Simulation summary

compound & case & theory & remark & trap energy E$_T$ − E$_V$ for the 0/-1 transition, with respect to the a-InGa$_3$Zn$_2$O$_8$ valence band [eV] \\
\hline
Ga_Hf defect near the interface between amorphous HfO$_2$ and the amorphous InGa$_3$Zn$_2$O$_8$ beneath it & interface 2, depth 0.8 Å into a-HfO$_2$, 6 oxygen neighbors & HISS & one site in one model; a metastable level in HSE06; the same calculation in HSE06 missed its lab check & 1.13 \\